Calculated properties

compound & space group & system & method & remark & DOS within ~0.2 eV of E$_F$ [states/eV per atom] \\
\hline
InSb & No. 129 & ultrathin sheet, 3 layers & DFT-PBE & doubtful: the k-mesh, or the interpolation on it, may be too coarse & 0.267 \\